Simulation summary

Task: estimate the r²SCAN result for cleavage through a sheet of interstitial Fe in the (10-10) plane of AlN (space group P63mc) (wurtzite structure, 1.62 Fe per nm² or 1 per 4 primitive cells of the plane, neutral cell, cut between atomic planes 1.79 Å apart, with Al and N outermost on both sides) (remark: not checked against measurements; may depend on the slab's thickness).
Answer: change in the relaxed work of separation per Fe atom (its segregation energy from the crystal to the new surface, negative if it embrittles) -4.70 eV, relative change in the relaxed work of separation (from the pure crystal's) -25.2 % and relaxed work of separation (both faces together) 3.62 J/m²